With ωB97M-V//ωB97X-D3(BJ), we obtain for gaseous InCl(OtBu) (name: (tert-butoxo)chloroindium) a In 5s share of the orbital emptied by vertical ionization of 40 %, a O 2p share of the orbital emptied by vertical ionization of 18 %, a Cl 3p share of the orbital emptied by vertical ionization of 15 %, a In 5p share of the orbital emptied by vertical ionization of 14 %, a C 2p share of the orbital emptied by vertical ionization of 4 % and a share of the orbital emptied by vertical ionization that lies outside the free atoms' occupied shells of 6 %.